Simulation summary

Formula & Symmetry & Theory & Cell volume per atom [Å³/atom] \\
\hline
MgCaTe$_2$O$_8$ & P$\bar{3}$m1, no. 164 & DFT-r2SCAN & 15.3 \\